DFT results

Formula, Method, Result
cubic LaCd(110)/cubic BN(110) interface, r2SCAN+rVV10, minimum atom–atom distance between film and substrate 2.44 Å; interface dipole potential -1.28 eV
Pm-3n W(111) on R-3m Bi2Se3(0001), r2SCAN+rVV10, minimum atom–atom distance between film and substrate 2.50 Å; interface dipole potential -0.567 eV
cubic LaRh2(110)/tetragonal CuAlSe2(110) interface, r2SCAN+rVV10, minimum atom–atom distance between film and substrate 2.40 Å; interface dipole potential -0.941 eV
tetragonal Sn(101)/cubic ScB12(110) interface, r2SCAN+rVV10, minimum atom–atom distance between film and substrate 2.32 Å
β-W(100)/tetragonal Zr3GeO8(001) interface, r2SCAN+rVV10, minimum atom–atom distance between film and substrate 2.08 Å; interface dipole potential 1.03 eV
TaN(10-11) [P-62m]/monoclinic ZrSe3(001) interface, r2SCAN+rVV10, minimum atom–atom distance between film and substrate 2.59 Å; interface dipole potential -0.799 eV
tetragonal YSi2(001)/cubic PbTe(100) interface, r2SCAN+rVV10, minimum atom–atom distance between film and substrate 2.91 Å; interface dipole potential 0.295 eV
α-Ta(100)/orthorhombic CaSO4(010) interface, r2SCAN+rVV10, minimum atom–atom distance between film and substrate 2.35 Å; interface dipole potential 1.06 eV
P63/mmc C(0001) on P41212 SiO2(101), r2SCAN+rVV10, minimum atom–atom distance between film and substrate 2.79 Å; interface dipole potential -1.70 eV
cubic RuAl(111)/tetragonal BaMoO4(101) interface, r2SCAN+rVV10, minimum atom–atom distance between film and substrate 2.07 Å; interface dipole potential 2.34 eV
hexagonal La(0001)/hexagonal MoS2(0001) interface, r2SCAN+rVV10, minimum atom–atom distance between film and substrate 2.90 Å; interface dipole potential -1.40 eV
cubic CdS(110)/cubic Sc4C3(110) interface, r2SCAN+rVV10, minimum atom–atom distance between film and substrate 2.28 Å
orthorhombic TaNi3(001)/hexagonal BN(0001) interface, r2SCAN+rVV10, minimum atom–atom distance between film and substrate 2.11 Å; interface dipole potential 1.23 eV
α-W(110)/tetragonal BaAl2Te4(100) interface, r2SCAN+rVV10, minimum atom–atom distance between film and substrate 2.63 Å; interface dipole potential -0.266 eV
trigonal HfTe2(0001)/α-GaGeTe(0001) interface, r2SCAN+rVV10, minimum atom–atom distance between film and substrate 4.07 Å; interface dipole potential 0.258 eV
cubic YZn(100)/cubic AlP(100) interface, r2SCAN+rVV10, minimum atom–atom distance between film and substrate 2.57 Å; interface dipole potential -2.61 eV
P-3m1 HfTe2(0001) on P-3m1 SrZn2P2(0001), r2SCAN+rVV10, minimum atom–atom distance between film and substrate 2.82 Å; interface dipole potential 0.0273 eV
tetragonal WSi2(110)/rhombohedral Sr3P2O8(0001) interface, r2SCAN+rVV10, minimum atom–atom distance between film and substrate 2.40 Å; interface dipole potential 2.41 eV
P-3m1 Ta2C(0001) on Pna21 CdP2(100), r2SCAN+rVV10, minimum atom–atom distance between film and substrate 2.49 Å; interface dipole potential 1.11 eV
Pm-3m VTc(111) on C2/c GdNbO4(010), r2SCAN+rVV10, minimum atom–atom distance between film and substrate 1.82 Å; interface dipole potential 0.115 eV
P-6m2 MoP(10-11) on R3c LiTaO3(11-20), r2SCAN+rVV10, minimum atom–atom distance between film and substrate 2.04 Å; interface dipole potential -0.462 eV
"cubic CaS(100)/cubic Si(100) interface, lattice match 3", r2SCAN+rVV10, minimum atom–atom distance between film and substrate 2.33 Å; interface dipole potential -1.93 eV
P6/mmm LaGa2(10-12) on Ia-3d Y3Al5O12(100), r2SCAN+rVV10, minimum atom–atom distance between film and substrate 2.24 Å; interface dipole potential -0.0199 eV
tetragonal MnIr(110)/trigonal CaCd2Sb2(0001) interface, r2SCAN+rVV10, minimum atom–atom distance between film and substrate 2.65 Å; interface dipole potential 1.32 eV
Fm-3m Au(110) on P213 ZrOS(110), r2SCAN+rVV10, minimum atom–atom distance between film and substrate 2.43 Å; interface dipole potential 0.195 eV
rock-salt InTe(111)/rhombohedral Bi2Te2Se(0001) interface, r2SCAN+rVV10, minimum atom–atom distance between film and substrate 3.33 Å; interface dipole potential -0.244 eV
orthorhombic PtSi(101)/orthorhombic HfGeTe4(010) interface, r2SCAN+rVV10, minimum atom–atom distance between film and substrate 2.55 Å; interface dipole potential 0.423 eV
β-Mo2N(001)/cubic BeS(100) interface, r2SCAN+rVV10, minimum atom–atom distance between film and substrate 1.61 Å; interface dipole potential -0.515 eV
"fcc Au(100)/orthorhombic SrH2(011) interface, lattice match 3", r2SCAN+rVV10, minimum atom–atom distance between film and substrate 1.70 Å; interface dipole potential 2.23 eV
hexagonal MnSb(10-10)/pyrochlore Bi2Ir2O7(110) interface, r2SCAN+rVV10, minimum atom–atom distance between film and substrate 1.89 Å; contact potential difference Φ(MnSb) − Φ(Bi2Ir2O7) 0.128 eV
fcc Cu(100)/cubic Y2Ti2O7(100) interface, r2SCAN+rVV10, minimum atom–atom distance between film and substrate 1.94 Å; interface dipole potential 0.678 eV
monoclinic TaTe2(20-1)/monoclinic Ta2O5(100) interface, r2SCAN+rVV10, minimum atom–atom distance between film and substrate 3.19 Å; interface dipole potential -0.147 eV